Computed values

formula	system	method	remark	dissociation energy at 0 K [eV]
the gas-phase dissociation RhF5⁻ → RhF4⁻ + F	-	ωB97M-V//ωB97X-D3(BJ)	not checked against measurements	2.31
unimolecular decomposition SiH2(OH)⁻ → H⁻ + SiH(OH) in vacuum	-	ωB97M-V//ωB97X-D3(BJ)	not checked against measurements	2.71
gas-phase dissociation EtCOOH⁺ → C2H5 + HOCO⁺	parent molecule: propionic acid	ωB97M-V//ωB97X-D3(BJ)	not checked against measurements	1.75
the gas-phase dissociation YCl2(NEtMe)⁻ → YCl(NEtMe)⁻ + Cl	-	ωB97M-V//ωB97X-D3(BJ)	not checked against measurements	5.33
bond cleavage in gaseous AsF2Br⁻ yielding AsFBr⁻ and a neutral F atom	-	ωB97M-V//ωB97X-D3(BJ)	not checked against measurements; a ground state's spin is unsure	4.54
gas-phase dissociation AlMeI2⁻ → AlI2⁻ + CH3	-	ωB97M-V//ωB97X-D3(BJ)	not checked against measurements	1.85
gas-phase cleavage of the parent ion GaHCl⁺ into the fragment ion GaH⁺ and atomic Cl	-	ωB97M-V//ωB97X-D3(BJ)	not checked against measurements	3.82
the gas-phase dissociation CH2I2⁻ (in loosely held pieces) → CHI2⁻ + H	-	ωB97M-V//ωB97X-D3(BJ)	not checked against measurements	3.33
gas-phase cleavage of the parent ion SiCl3I⁺ into the fragment ion SiCl2I⁺ and atomic Cl	-	ωB97M-V//ωB97X-D3(BJ)	not checked against measurements	2.43
cleavage of free HOF⁺ into OH and F with the charge retained on the F fragment	-	ωB97M-V//ωB97X-D3(BJ)	not checked against measurements	6.95
the gas-phase dissociation WHCl2⁺ → WHCl⁺ + Cl	-	ωB97M-V//ωB97X-D3(BJ)	not checked against measurements	4.53
unimolecular decomposition GeHF⁻ → F⁻ + GeH in vacuum	-	ωB97M-V//ωB97X-D3(BJ)	not checked against measurements	2.83
unimolecular decomposition of isolated Al(SiH3)⁺ to SiH3 and Al⁺	-	ωB97M-V//ωB97X-D3(BJ)	not checked against measurements	0.79
the gas-phase dissociation Rh(SiH3)(CO)2⁻ → Rh(CO)2 + SiH3⁻	-	ωB97M-V//ωB97X-D3(BJ)	not checked against measurements	2.97
breakup of the free negative ion NiI⁻ into atomic nickel and I⁻	-	ωB97M-V//ωB97X-D3(BJ)	not checked against measurements; the double hybrid and the other functionals disagree; a ground state's spin is unsure	1.38
gas-phase dissociation Hhfac⁻ → CF3C(OH)CC(O)CF3 + H⁻	parent molecule: hexafluoroacetylacetone (enol)	ωB97M-V//ωB97X-D3(BJ)	not checked against measurements	6.02
gas-phase dissociation As(iPr)Cl2⁻ → AsCl2 + iPr⁻	-	ωB97M-V//ωB97X-D3(BJ)	not checked against measurements	4.20
gas-phase H⁻ elimination from CF3SH⁻ (a complex of weakly interacting fragments) to form CF3S	parent molecule: trifluoromethanethiol	ωB97M-V//ωB97X-D3(BJ)	not checked against measurements	3.85
the gas-phase dissociation ZnEt(NiPr2)⁺ → ZnEt + NiPr2⁺ (rearranged)	-	ωB97M-V//ωB97X-D3(BJ)	not checked against measurements	1.16
gas-phase dissociation Ru(Me-amd)2⁻ → Ru(Me-amd) + Me-amd⁻	Me-amd: N,N'-dimethylacetamidinato	ωB97M-V//ωB97X-D3(BJ)	not checked against measurements; the double hybrid and the other functionals disagree; a ground state's spin is unsure; more diffuse functions might bind the anion more	2.93
gas-phase dissociation ZnMe(NSi2H6)⁻ → Zn(NSi2H6) + CH3⁻	-	ωB97M-V//ωB97X-D3(BJ)	not checked against measurements	3.38
unimolecular decomposition SeI2⁻ → I⁻ + SeI in vacuum	-	ωB97M-V//ωB97X-D3(BJ)	not checked against measurements	0.91
unimolecular gas-phase decomposition of the rearranged CoOBr2 monocation to CoBr2 + O⁺	-	ωB97M-V//ωB97X-D3(BJ)	not checked against measurements; unsure, as CCSD(T) disagrees	6.11
gas-phase dissociation IrCp(PH3)⁻ → IrCp⁻ + PH3	-	ωB97M-V//ωB97X-D3(BJ)	not checked against measurements	2.07
the gas-phase dissociation Ge(OMe)4⁻ → Ge(OMe)3 + OCH3⁻	-	ωB97M-V//ωB97X-D3(BJ)	not checked against measurements	2.35
gas-phase cleavage of the parent ion AlCl2(AsH3)⁺ into the fragment ion AlCl(AsH3)⁺ and atomic Cl	-	ωB97M-V//ωB97X-D3(BJ)	not checked against measurements	4.74
unimolecular decomposition ZnCl2(CO)⁻ → Cl⁻ + ZnCl(CO) in vacuum	-	ωB97M-V//ωB97X-D3(BJ)	not checked against measurements; a ligand is only loosely held, with no true bond	2.23
gas-phase dissociation Sn(O)Me2⁺ → Sn(O)Me⁺ (rearranged) + CH3	-	ωB97M-V//ωB97X-D3(BJ)	not checked against measurements; the ion is at best metastable	-0.55
gas-phase dissociation Mg(vinyl)2⁺ → Mg(vinyl)⁺ + C2H3	-	ωB97M-V//ωB97X-D3(BJ)	not checked against measurements	1.32
gas-phase dissociation RuCp(SiH3)(CO)2⁺ → Ru(SiH3)(CO)2 + Cp⁺	-	ωB97M-V//ωB97X-D3(BJ)	not checked against measurements	5.14
gas-phase dissociation SiMeF2⁺ → SiF2⁺ + CH3	-	ωB97M-V//ωB97X-D3(BJ)	not checked against measurements	4.90
the gas-phase dissociation SeCl(NEtMe)⁺ → Se(NEtMe)⁺ + Cl	-	ωB97M-V//ωB97X-D3(BJ)	not checked against measurements; the ion is at best metastable	2.14